| Crystal | Space group | Case | Functional | Remark | Result |
|---|---|---|---|---|---|
| MnS2 | P-1 | - | r²SCAN | doubtful | CBM effective mass 4.45 m₀ |
| SnSi2CGe2 | P3m1 | - | GGA-PBEsol | doubtful | Voigt–Reuss–Hill shear modulus 59.26 GPa; Hill Young's modulus E_H 146.0 GPa; elastic stiffness coefficient c11 178.4 GPa; elastic stiffness coefficient c12 50.12 GPa; elastic stiffness coefficient c13 38.82 GPa; elastic stiffness coefficient c33 204.1 GPa |
| Pb3Bi5SbTe12 | - | 2D sheet | GGA-PBEsol | - | ionization potential 5.3 eV |
| CrMnTe2 | R3m | - | MACE-MPA-0 (machine-learned potential) | - | elastic stiffness coefficient c44 7.81 GPa; Poisson's ratio from the Hill-averaged bulk and shear moduli 0.378; speed of sound (longitudinal, polycrystalline) 3.271 km/s; shear sound speed (polycrystalline) 1.447 km/s; Θ_D (elastic) 153.4 K |